DFT results

r2SCAN+rVV10 predicts that a (110)-oriented intermetallic Ru4Rh5 surface in I4/mmm (t_film = 11.3 Å) (remark: doubtful: it includes the strain energy of another functional's geometry) has a surface energy σ of 3.68 J/m2. DFT-r2SCAN gives a neutral vacancy on the Nb sublattice in strontium titanium niobium oxide SrTi2Nb2O6 in P4/mmm (33 atoms/cell) a mean outward NN displacement Δr around the defect of 0.096 Å and a maximum host-atom displacement Δr_max of 0.274 Å. r2SCAN+D3(BJ) predicts that a 2D sheet of O1 Po1 Th1 in P4/nmm (2-layer stack) has an EA of 4.28 eV. DFT-PBEsol predicts that substitutional Al on the Sn site in intermetallic LiNbOsSn in F-43m (doped with 12.5% aluminum) has a calculated widest band gap in the vicinity of the Fermi level of 0.204 eV and a calculated gap between the highest occupied and lowest unoccupied levels of 0.000 eV. rMS-RPBEl gives a sheet of Li2IrCl6 in R-3 (2 layers) an electron work function of 6.82 eV. DFT-r2SCAN predicts that substitutional Cu on the Ge site in α-PbO2-type GeO2 (1/8 substitution) has an a-axis lattice constant of 4.313 Å, a lattice constant b of 5.351 Å, a unit cell dimension c of 4.773 Å, a doped-site bond distance d_avg, averaged over the 6 nearest neighbours of 1.933 Å and a relative change in volume per atom of 0.587 %. r2SCAN-L gives HfNbS2Te2 in P2/m a DOS within ~0.2 eV of E_F of 0.547 states/eV per atom. DFT-r2SCAN predicts that substitutional Ag on the Cd site in cadmium selenide CdSe in Fm-3m (1/16 substitution) has an a-axis lattice constant of 5.677 Å, a doped-site bond distance d_avg, averaged over the 6 nearest neighbours of 2.857 Å and a relative change in volume per atom of -0.467 %. DFT-HSE06 gives a (010)-oriented F1 Hf1 S2 Tl1 surface in P21/m (t_film = 3.6 Å) a calculated energy gap of 2.99 eV. BEEF-vdW predicts that Fe6Ga2Al in C2/m has a DOS within ~0.4 eV of E_F of 0.639 states/eV per atom, a spin polarization around the Fermi energy of -34.87 % and a highest spin moment of any atom of 2.395 μB. DFT-HSE06 predicts that a (001)-oriented Ba4 I4 Te1 surface in C2/m (t_film = 10.3 Å) has a calculated energy gap of 0.00 eV. MVS gives intermetallic MnGa3 in P42/mnm a DOS within ~0.4 eV of E_F of 0.279 states/eV per atom, a spin polarization around the Fermi energy of 7.31 % and a highest spin moment of any atom of 1.280 μB. DFT-r2SCAN predicts that a (110)-oriented intermetallic Ag7Cu3 surface in P4/mmm (t_film = 4.0 Å) has a calculated energy gap of 0.00 eV. r2SCAN+D3(BJ) gives the silver copper gallium selenide AgCuGa2Se4 in I-4 a ΔH_f of -0.53 eV atom⁻¹. HSE12s gives WCoGe in P-62m a net spin moment of 0.40 Bohr magnetons per atom. DFT-HSE06 predicts that the (11-20) surface of ScAuIn in P-6m2 (11.6 Å film) has a DOS within ~0.2 eV of E_F of 0.526 states/eV per atom.